DFT results

Compound & System & Theory & Remark & Result \\
\hline
hydrogenated amorphous silicon carbonitride (SiCN:H) with 39% H (modelled as Si36N22C28H54) & reaction Si-N + H2 → Si-H + H-N of one molecule with one Si-N bond, at one 1.75 Å bond picked for a low transition state, with the attacked Si bonded to 2 N and 2 C, and the leaving N to 1 H and 2 Si at angles of 108° and 115° to the bond & PBE0-D3(BJ) on r2SCAN+rVV10 geometries & the glass is a bond-switching model & calculated supercell bandgap at the Γ point prior to insertion of the molecule 5.46 eV; calculated Γ–Γ gap of the periodic cell at the reactant-complex geometry 5.48 eV \\
amorphous phase of InGaZnO₄ & reaction Zn-O + HF → Zn-F + H-O of one molecule with one Zn-O bond, at a representative 2.08 Å Zn–O bond, attacked Zn coordinated by 5 O, leaving O by 3 Zn and 1 In at 86°, 110° and 116° to the bond & r2SCAN+rVV10 & a learned potential made the glass & calculated supercell bandgap at the Γ point prior to insertion of the molecule 1.32 eV \\
amorphous SiO₂ (densified) & reaction Si-O + HF → Si-F + H-O of one molecule with one Si-O bond, scission of a representative 1.63 Å bond, with 4 O around the attacked silicon and 2 Si subtending 131° at the leaving oxygen & PBE0-D3(BJ) on r2SCAN+rVV10 geometries & the glass is a bond-switching model & calculated supercell bandgap at the Γ point prior to insertion of the molecule 8.19 eV; calculated Γ–Γ gap of the periodic cell at the reactant-complex geometry 8.19 eV; calculated Eg (supercell, Γ, product state) 8.16 eV \\
non-crystalline silicon oxycarbide containing 9 atom % C but no H (simulation cell Si₄₂C₁₀O₆₄) & reaction Si-C + H2 → Si-H + H-C of one molecule with one Si-C bond, for cleavage of one typical Si–C bond of length 1.92 Å, Si center bound to 2 O and 2 C, departing C bound to 4 Si, angles at C of 100°, 110° and 113° to the bond & PBE0-D3(BJ) on r2SCAN+rVV10 geometries & the glass is a bond-switching model & calculated supercell bandgap at the Γ point prior to insertion of the molecule 6.71 eV; calculated Γ–Γ gap of the periodic cell at the reactant-complex geometry 6.72 eV; calculated Γ-point band gap of the cell at the transition state 5.81 eV; calculated Eg (supercell, Γ, product state) 6.59 eV \\
amorphous phase of Na₂Si₂O₅ & reaction Na-O + H2O → Na-OH + H-O of one molecule with one Na-O bond, one representative site: d(Na–O) = 2.23 Å, attacked Na neighbors 5 O, leaving O neighbors 1 Si + 3 Na, ∠Na–O–X = 97°, 97°, 134° from this bond & PBE0-D3(BJ) on r2SCAN+rVV10 geometries & a learned potential made the glass; the attacked bond doesn't fully break & calculated Γ-point band gap of the cell at the transition state 5.70 eV; calculated Eg (supercell, Γ, product state) 5.72 eV \\
amorphous phase of Ta₂O₅ & reaction Ta-O + NH3 → Ta-NH2 + H-O of one molecule with one Ta-O bond, scissile bond of 1.92 Å chosen to give a low-energy product, attacked Ta center 5-fold coordinated by O, departing O 2-fold by Ta with a bond angle of 153° & PBE0-D3(BJ) on r2SCAN+rVV10 geometries & a learned potential made the glass; the attacked bond doesn't fully break & calculated Γ-point band gap of the cell at the transition state 4.32 eV; calculated Eg (supercell, Γ, product state) 5.47 eV \\
amorphous SiBCN with 8% H (modelled as Si28B24N54C8H10) & reaction B-N + NH3 → B-NH2 + H-N of one molecule with one B-N bond, at one 1.48 Å bond picked for a low transition state, with the attacked B bonded to 2 N and 1 C, and the leaving N to 2 B and 1 Si at angles of 102° and 112° to the bond & PBE0-D3(BJ) on r2SCAN+rVV10 geometries & the glass is a bond-switching model; this glass's gap and easiest reactions may be those of defects & calculated supercell bandgap at the Γ point prior to insertion of the molecule 4.30 eV; calculated Γ–Γ gap of the periodic cell at the reactant-complex geometry 4.23 eV \\
borosilicate glass with four B to 15 Si (modelled as Si30B8O72) & reaction Si-O + HF → Si-F + H-O of one molecule with one Si-O bond, at one 1.63 Å bond picked as typical, with the attacked Si bonded to 4 O, and the leaving O to 2 Si at an angle of 124° to the bond & r2SCAN+rVV10 & the glass is a bond-switching model & calculated supercell bandgap at the Γ point prior to insertion of the molecule 6.21 eV; calculated Γ–Γ gap of the periodic cell at the reactant-complex geometry 6.20 eV; calculated Eg (supercell, Γ, product state) 6.13 eV \\
amorphous phase of AlN & reaction Al-N + HF → Al-F + H-N of one molecule with one Al-N bond, single 2.09 Å bond chosen for low ETS, 4 N around the attacked Al and 4 Al around the leaving N, whose other bonds make 107°, 107° and 130° with this one & PBE0-D3(BJ) on r2SCAN+rVV10 geometries & a learned potential made the glass & calculated supercell bandgap at the Γ point prior to insertion of the molecule 4.45 eV \\
amorphous phase of As₂Se₃ & reaction As-Se + H2O → As-OH + H-Se of one molecule with one As-Se bond, scission of a representative 2.5 Å bond, with 3 Se around the attacked arsenic and 2 As subtending 88° at the leaving selenium & PBE0-D3(BJ) on r2SCAN+rVV10 geometries & a learned potential made the glass & calculated supercell bandgap at the Γ point prior to insertion of the molecule 2.62 eV; calculated Γ–Γ gap of the periodic cell at the reactant-complex geometry 2.58 eV \\
FSG dielectric (SiOF) with [F] = 7 at.% (Si₃₆F₈O₆₈) & reaction Si-O + HCl → Si-Cl + H-O of one molecule with one Si-O bond, single 1.62 Å bond picked for low TS energy, attacked Si 4-fold coordinated by O, leaving O 2-fold coordinated by Si, bond angle at that O 131° & PBE0-D3(BJ) on r2SCAN+rVV10 geometries & the glass is a bond-switching model; leaves out any barrier to the bond's final parting; a higher saddle may lie on the way & calculated Γ-point band gap of the cell at the transition state 6.98 eV \\
amorphous Zr2Al2O7 & reaction Zr-O + H2O → Zr-OH + H-O of one molecule with one Zr-O bond, at one 2.06 Å bond picked as typical, with the attacked Zr bonded to 8 O, and the leaving O to 3 Zr at angles of 111° and 121° to the bond & PBE0-D3(BJ) on r2SCAN+rVV10 geometries & a learned potential made the glass & calculated supercell bandgap at the Γ point prior to insertion of the molecule 5.81 eV; calculated Γ–Γ gap of the periodic cell at the reactant-complex geometry 5.75 eV \\
Si₂₇C₁₈O₄₅H₅₄ supercell representing low-k OSG (SiCOH) with 2 terminal methyls per 3 Si & reaction Si-CH3 + HF → Si-F + CH4 of one molecule with one Si-CH3 bond, for one 1.84 Å Si–C bond selected for low product energy, attacked Si coordinated by 3 O and 1 C, leaving C by 3 H and 1 Si, at 107°, 112° and 113° to the breaking bond & PBE0-D3(BJ) on r2SCAN+rVV10 geometries & the glass is a bond-switching model & calculated supercell bandgap at the Γ point prior to insertion of the molecule 7.91 eV; calculated Γ–Γ gap of the periodic cell at the reactant-complex geometry 7.93 eV; calculated Γ-point band gap of the cell at the transition state 7.86 eV; calculated Eg (supercell, Γ, product state) 7.96 eV \\
amorphous phase of ZrSiO₄ & reaction Si-O + H2O → Si-OH + H-O of one molecule with one Si-O bond, for cleavage of one typical 1.58 Å bond between the Si under attack (bound to 4 O) and the departing O (bound to 1 Si and 1 Zr, bond angle 140°) & PBE0-D3(BJ) on r2SCAN+rVV10 geometries & a learned potential made the glass; the attacked bond doesn't fully break & calculated Γ-point band gap of the cell at the transition state 6.06 eV; calculated Eg (supercell, Γ, product state) 6.25 eV \\
borophosphosilicate glass (BPSG) with 3 B and 2 P atoms per 14 Si atoms (Si₂₈B₆P₄O₇₅ cell) & reaction B-O + NH3 → B-NH2 + H-O of one molecule with one B-O bond, for cleavage of one typical 1.37 Å bond between the B under attack (bound to 3 O) and the departing O (bound to 1 B and 1 Si, bond angle 138°) & PBE0-D3(BJ) on r2SCAN+rVV10 geometries & the glass is a bond-switching model & calculated supercell bandgap at the Γ point prior to insertion of the molecule 7.73 eV; calculated Γ–Γ gap of the periodic cell at the reactant-complex geometry 7.67 eV; calculated Γ-point band gap of the cell at the transition state 7.67 eV; calculated Eg (supercell, Γ, product state) 7.15 eV \\
amorphous MgAl2O4 & reaction Mg-O + H2O → Mg-OH + H-O of one molecule with one Mg-O bond, at one 2.05 Å bond picked as typical, with the attacked Mg bonded to 5 O, and the leaving O to 3 Al and 1 Mg at angles of 96°, 111° and 114° to the bond & PBE0-D3(BJ) on r2SCAN+rVV10 geometries & a learned potential made the glass; the attacked bond doesn't fully break & calculated Γ-point band gap of the cell at the transition state 6.17 eV; calculated Eg (supercell, Γ, product state) 6.14 eV \\